Calculated properties

1. orthorhombic CoGeTe (001) surface (Pbca, no. 61), 5.5 Å thick: HSE06 hybrid DFT surface formation energy 0.82 J m-2
2. monoclinic TlKS (100) surface (P2_1/m, no. 11), 5.6 Å thick: r2SCAN meta-GGA surface formation energy 0.20 J m-2
3. tetragonal PtCaBa (101) surface (P4/nmm, no. 129), 12.2 Å thick: DFT (PBEsol) surface formation energy 0.68 J m-2
4. orthorhombic In2PdPt2Zr3Mg (010) surface (Amm2, no. 38), 6.5 Å thick: HSE06 hybrid DFT (remark: doubtful: it includes the strain energy of another functional's geometry) surface formation energy 1.82 J m-2
5. Sc2InAl2N5 (Imm2), (010) surface, 8.8 Å film: MACE-MPA-0 (machine-learned potential) surface formation energy 0.88 J m-2
6. tetragonal Zn5Au2Ir (100) surface (I4/mmm, no. 139), 4.0 Å thick: DFT-LDA (remark: doubtful: it includes the strain energy of another functional's geometry) surface formation energy 1.86 J m-2
7. tetragonal Al5AgNi4 (110) surface (P4/mmm, no. 123), 8.1 Å thick: HSE03 (remark: doubtful: it includes the strain energy of another functional's geometry) surface formation energy 1.53 J m-2
8. WMo2Ru3 (P-6m2), (11-20) surface, 5.5 Å film: GAM (remark: doubtful: it includes the strain energy of another functional's geometry) surface formation energy 3.22 J m-2
9. rhombohedral NiPdF2 (11-20) surface (R-3m, no. 166), 7.1 Å thick: DFT (PBEsol) surface formation energy 0.65 J m-2
10. Hf2RuRh (P4/mmm), (110) surface, 4.5 Å film: BLYP surface formation energy 1.39 J m-2
11. tetragonal Tl2PdBr2Cl4 (101) surface (I4/mmm, no. 139), 11.3 Å thick: DFT (PBEsol) surface formation energy 0.06 J m-2
12. hexagonal NiHf2AsP (10-10) surface (P6_3/mmc, no. 194), 9.8 Å thick: HSE06 hybrid DFT (remark: doubtful: it includes the strain energy of another functional's geometry) surface formation energy 2.03 J m-2
13. SrRuSn3 (I4mm), (100) surface, 9.6 Å film: HSE06 hybrid DFT (remark: doubtful: it includes the strain energy of another functional's geometry) surface formation energy 0.78 J m-2
14. orthorhombic In4IrLa (001) surface (Pmma, no. 51), 14.9 Å thick: vdW-DF-C09 (remark: doubtful: it includes the strain energy of another functional's geometry) surface formation energy 1.16 J m-2
15. tetragonal NiPtFe2 (100) surface (I4/mmm, no. 139), 5.5 Å thick: BEEF-vdW (remark: doubtful: it includes the strain energy of another functional's geometry) surface formation energy 2.19 J m-2
16. orthorhombic Zn3ScMg (001) surface (Cmcm, no. 63), 8.7 Å thick: DFT-LDA (remark: doubtful: it includes the strain energy of another functional's geometry) surface formation energy 1.49 J m-2
17. tetragonal ZnPd4Pt4 (110) surface (I4/mmm, no. 139), 5.8 Å thick: DFT-LDA (remark: doubtful: it includes the strain energy of another functional's geometry) surface formation energy 2.30 J m-2
18. tetragonal In5Cu (100) surface (I4/mcm, no. 140), 3.5 Å thick: r2SCAN+SOC (remark: doubtful: it includes the strain energy of another functional's geometry) surface formation energy 0.56 J m-2
19. hexagonal PtZrSi (10-10) surface (P-62m, no. 189), 9.5 Å thick: PET-MAD-S 1.6+D3(BJ) (machine-learned potential) surface formation energy 2.53 J m-2
20. orthorhombic PdPt3W2 (110) surface (Pmm2, no. 25), 4.5 Å thick: EAM (force field) surface formation energy 1.98 J m-2
21. cubic Ru2HfGe (110) surface (Fm-3m, no. 225), 4.4 Å thick: HSE06 hybrid DFT (remark: doubtful: it includes the strain energy of another functional's geometry) surface formation energy 2.25 J m-2
22. orthorhombic InZn2AgSr (100) surface (Imm2, no. 44), 8.7 Å thick: r2SCAN+SOC (remark: doubtful: it includes the strain energy of another functional's geometry) surface formation energy 0.80 J m-2
23. Fe2Pd6Cu (Fmmm), (100) surface, 5.8 Å film: r2SCAN meta-GGA surface formation energy 1.78 J m-2
24. tetragonal Ta2NbV2C5 (110) surface (I4/mmm, no. 139), 4.3 Å thick: HSE06 hybrid DFT (remark: doubtful: it includes the strain energy of another functional's geometry) surface formation energy 1.65 J m-2
25. tetragonal Ru4MnV5 (110) surface (P4/mmm, no. 123), 8.3 Å thick: HSE06 hybrid DFT (remark: doubtful: it includes the strain energy of another functional's geometry) surface formation energy 2.66 J m-2
26. hexagonal Bi2RhMg6 (10-10) surface (P-62m, no. 189), 21.1 Å thick: HSE03 (remark: doubtful: it includes the strain energy of another functional's geometry) surface formation energy 0.44 J m-2
27. orthorhombic TlO4Br (001) surface (Pnma, no. 62), 7.6 Å thick: PET-MAD-S 1.6 (machine-learned potential) surface formation energy 0.14 J m-2
28. M-YTaO4 (C2/c), (110) surface, 9.5 Å film: HSE06 hybrid DFT surface formation energy 1.11 J m-2
29. tetragonal Ni2FeNb (100) surface (I4/mmm, no. 139), 7.2 Å thick: r2SCAN meta-GGA (remark: doubtful: it includes the strain energy of another functional's geometry) surface formation energy 2.52 J m-2
30. monoclinic InCu2SeS2 (010) surface (Cc, no. 9), 11.6 Å thick: PET-OMAD-S (machine-learned potential) surface formation energy 0.49 J m-2
31. tetragonal manganese aluminum (101) surface (I4_1/amd, no. 141), 9.9 Å thick: r2SCAN meta-GGA (remark: doubtful: it includes the strain energy of another functional's geometry) surface formation energy 2.17 J m-2
32. tetragonal Mg2SSe (110) surface (I-42d, no. 122), 10.2 Å thick: r2SCAN meta-GGA surface formation energy 0.60 J m-2